Computed values

niobium tungsten oxide (Nb3WO8) [P2/m, no. 10] was studied in PET-MAD-S 1.6 (machine-learned potential), where its frequency of the lowest Γ-point optical mode (negative values denote imaginary frequencies) equals 79.36 cm^-1.

Pd2Ge [P63/mmc] (at 2.5 GPa) was studied in GGA-PBE, where its density of states within about 0.2 eV of the Fermi energy equals 0.541 states/eV per atom.

Ag2 Rb1 Sb1 Te4 [I-42m, no. 121] was studied in GGA-PBEsol (remark: doubtful), where its density of states within about 0.2 eV of the Fermi energy equals 0.083 states/eV per atom.

the K-Co-In compound KCo2In9 [P6/mmm, no. 191] (at a pressure of 0.5 GPa) was studied in vdW-DF, where its density of states within about 0.4 eV of the Fermi energy equals 0.471 states/eV per atom.